DFT results

orthorhombic ruthenium diboride, antimony substituting for ruthenium, with 25% antimony
functional: rSCAN
electronic DOS in a window of about ±0.4 eV centered on the Fermi energy: 0.314 states/eV per atom

In$_7$N$_3$P$_3$As (space group Cm, monoclinic), zinc substituting for indium (site 3 of 7), 1 out of 14
functional: HSE03
electronic DOS in a window of about ±0.4 eV centered on the Fermi energy: 0.096 states/eV per atom

Ti$_5$ZrC$_6$ (space group P-3m1, trigonal), vanadium substituting for titanium (site 1 of 3), with 20% vanadium
functional: LDA
electronic DOS in a window of about ±0.4 eV centered on the Fermi energy: 0.253 states/eV per atom

VMo$_3$S$_5$Se$_3$ (space group Pm, monoclinic)
functional: r²SCAN
electronic DOS in a window of about ±0.4 eV centered on the Fermi energy: 0.319 states/eV per atom

GaCoZr$_4$ (space group P4/mcc, tetragonal), neutral gallium-on-cobalt antisite, calculated in a cell of 24 atoms
functional: PBEsol
electronic DOS in a window of about ±0.4 eV centered on the Fermi energy: 1.210 states/eV per atom

Cu$_2$Ge (space group P4/nmm, tetragonal), neutral copper-on-germanium antisite, calculated in a cell of 24 atoms
functional: PBEsol
electronic DOS in a window of about ±0.4 eV centered on the Fermi energy: 0.347 states/eV per atom

TaRhCu2 (space group I-4m2), neutral Rh-on-Ta antisite, 36-atom cell
functional: PBEsol
electronic DOS in a window of about ±0.4 eV centered on the Fermi energy: 0.537 states/eV per atom

SnPdHf (space group P6$_3$mc, hexagonal), zirconium substituting for hafnium, 1 out of 12
functional: r2SCAN+SOC
electronic DOS in a window of about ±0.4 eV centered on the Fermi energy: 0.225 states/eV per atom